When the Si_3≡Si• defect near the interface of SiO2 on Si-strained Si0.75Ge0.25(001) (0.8 Å into the Si0.75Ge0.25 from interface 2, total charge 0, reaction: Si• + HF → Si-F + H) is calculated with LC-ωPBE + transition-state theory with a kT/h prefactor (remark: one path at one site in one model; the released atom ends up bonded, not free; not checked against measurements), the log10 of the zero-point-energy-corrected forward reaction frequency in Hz (s⁻¹) at 125 °C is -1.1 and the log10 of the zero-point-energy-corrected forward reaction frequency in Hz (s⁻¹) at 400 °C is 4.9.
We ran r2SCAN+rVV10 + transition-state theory with a kT/h prefactor on a regular Si-N bond near the interface of Si3N4 on Si(001) (0.5 Å into the Si from interface 1, total charge 0, reaction: Si-N + H2 → Si-H + H-N) (remark: one path at one site in one model; not checked against measurements) and found that its log10 of the zero-point-energy-corrected forward reaction frequency in Hz (s⁻¹) at 125 °C is -5.6, its log10 of the zero-point-energy-corrected forward reaction frequency in Hz (s⁻¹) at 400 °C is 2.2, its log10 of the ZPE-corrected reverse rate constant in s⁻¹ at 125 °C is -3.8 and its log10 of the ZPE-corrected reverse rate constant in s⁻¹ at 400 °C is 3.2.